Computed values

amorphous InGaZnO_x (In/Ga/Zn molar ratio 2/3/1), Ga atom (bonded to 5 O; 3.78 Å from the defect) at an O vacancy (charge 0; the missing O was bonded to 1 In and 2 Ga; nearest metals Ga at 1.6 Å, Ga at 1.6 Å, In at 2.3 Å, Ga at 3.5 Å and Ga at 3.8 Å) | DFT (r2SCAN) (remark: such values missed their lab check; a learned potential made the glass) | ⁷¹Ga quadrupolar coupling constant C_Q: 17.6 MHz | asymmetry parameter η of the electric field gradient tensor: 0.16
am-Ga2O3, Ga atom (bonded to 5 O at 1.82 to 2.10 Å), pristine, quenched model 8 | r²SCAN with semicore states (remark: such values missed their lab check; a learned potential made the glass) | ⁷¹Ga quadrupolar coupling constant C_Q: -16.1 MHz
amorphous InGaZnO_x (In/Ga/Zn molar ratio 1/4/1), Ga atom (bonded to 4 O at 1.81 to 1.90 Å) (the highest in coupling of 3 such), pristine, quenched model 6 | r²SCAN with semicore states (remark: such values missed their lab check; a learned potential made the glass) | ⁷¹Ga quadrupolar coupling constant C_Q: 16.7 MHz
amorphous ternary oxide containing indium and gallium in a mole ratio of 1 to 5, Ga atom (bonded to 4 O; to 5 O without the defect; 3.81 Å from the defect) at an O vacancy (charge +2; the missing O was bonded to 3 Ga; nearest metals Ga at 1.9 Å, Ga at 2.2 Å, Ga at 2.8 Å, Ga at 3.0 Å and Ga at 3.3 Å) | HSE06 on r²SCAN geometries (remark: such values missed their lab check; a learned potential made the glass; includes a lasting rearrangement of the glass) | ⁷¹Ga quadrupolar coupling constant C_Q: -28.2 MHz
amorphous ternary oxide containing gallium and zinc in a mole ratio of 5 to 1, Ga atom (bonded to 4 O; to 5 O without the defect; 3.02 Å from the defect) at interstitial H (charge -1; as H on metal; nearest metals Ga at 1.6 Å, Ga at 1.6 Å, Ga at 2.9 Å, Ga at 3.0 Å and Ga at 3.3 Å) | DFT (r2SCAN) (remark: such values missed their lab check; a learned potential made the glass; usually not the lowest form at this charge) | ⁷¹Ga quadrupolar coupling constant C_Q: -14.2 MHz | asymmetry parameter η of the electric field gradient tensor: 0.59
amorphous Ga-Zn oxide (Ga:Zn = 2:1), Ga atom (bonded to 4 O at 1.81 to 1.87 Å) (the lower in coupling of 2 such), defect-free, quenched sample 7 | r²SCAN with semicore states (remark: such values missed their lab check; a learned potential made the glass; the sign means little, as η is near 1) | ⁷¹Ga quadrupolar coupling constant C_Q: 9.0 MHz
amorphous In-Ga oxide (In:Ga = 1:2), Ga atom (bonded to 4 O; to 5 O without the defect; 2.47 Å from the defect) at an O vacancy holding one H (charge -1; as H on metal; the missing O was bonded to 3 Ga; nearest metals Ga at 1.9 Å, Ga at 2.2 Å, Ga at 2.5 Å, Ga at 2.5 Å and Ga at 2.9 Å) | HSE06 on r²SCAN geometries (remark: such values missed their lab check; a learned potential made the glass; metals trap two of the electrons, and in HSE06 such forms are almost never as stable as charge +1; includes a lasting rearrangement of the glass) | ⁷¹Ga quadrupolar coupling constant C_Q: 30.1 MHz
amorphous In-Ga-Zn oxide (In:Ga:Zn = 1:2:1), Ga atom (bonded to 4 O; 3.16 Å from the defect) at an O vacancy holding two H (charge +2; as one H on metal and a hydroxyl; the missing O was bonded to 2 Ga and 1 Zn; nearest metals Ga at 1.6 Å, Zn at 2.7 Å, Ga at 2.8 Å, Ga at 2.8 Å and Ga at 3.1 Å) | DFT (r2SCAN) (remark: such values missed their lab check; a learned potential made the glass) | ⁷¹Ga quadrupolar coupling constant C_Q: 22.7 MHz | asymmetry parameter η of the electric field gradient tensor: 0.14
amorphous ternary oxide containing gallium and zinc in a mole ratio of 1 to 1, Ga atom (bonded to 4 O at 1.84 to 1.87 Å) (the higher in coupling of 2 such), pristine, quenched model 6 | r²SCAN with semicore states (remark: such values missed their lab check; a learned potential made the glass) | ⁷¹Ga quadrupolar coupling constant C_Q: -4.5 MHz
amorphous ternary oxide containing gallium and zinc in a mole ratio of 1 to 2, Ga atom (bonded to 4 O; 3.65 Å from the defect) at an O vacancy holding one H (charge +1; as H on metal; the missing O was bonded to 1 Ga and 3 Zn; nearest metals Ga at 1.8 Å, Zn at 2.3 Å, Zn at 2.4 Å, Zn at 2.5 Å and Zn at 3.6 Å) | LAK on r²SCAN geometries (remark: such values missed their lab check; a learned potential made the glass; the sign means little, as η is near 1) | ⁷¹Ga quadrupolar coupling constant C_Q: 17.6 MHz
amorphous InGaZnO_x (In/Ga/Zn molar ratio 3/1/1), Ga atom (bonded to 4 O at 1.80 to 1.92 Å), pristine, quenched model 7 | r²SCAN with semicore states (remark: such values missed their lab check; a learned potential made the glass) | ⁷¹Ga quadrupolar coupling constant C_Q: 26.3 MHz
amorphous ternary oxide containing indium and gallium in a mole ratio of 2 to 1, Ga atom (with a share of the trapped electrons; neighbours O at 1.80, 1.85 and 1.86 Å; nearest metal In at 2.63 Å; 3.66 Å from the defect) at interstitial H (charge -1; as a hydroxyl; nearest metals In at 2.6 Å, In at 2.6 Å, In at 2.6 Å, Ga at 2.8 Å and In at 2.9 Å) | HSE06 on r²SCAN geometries (remark: such values missed their lab check; a learned potential made the glass; it may ionize in a larger cell; metals trap two of the electrons, and in HSE06 such forms are almost never as stable as charge +1) | ⁷¹Ga quadrupolar coupling constant C_Q: 33.8 MHz | asymmetry parameter η of the electric field gradient tensor: 0.31
amorphous ternary oxide containing indium and gallium in a mole ratio of 1 to 1, Ga atom (bonded to 4 O; 3.55 Å from the defect) at an O vacancy (charge 0; the missing O was bonded to 1 In and 2 Ga; nearest metals In at 1.5 Å, Ga at 1.8 Å, Ga at 2.5 Å, Ga at 3.0 Å and Ga at 3.6 Å) | DFT (r2SCAN) (remark: such values missed their lab check; a learned potential made the glass) | ⁷¹Ga quadrupolar coupling constant C_Q: 14.7 MHz | asymmetry parameter η of the electric field gradient tensor: 0.67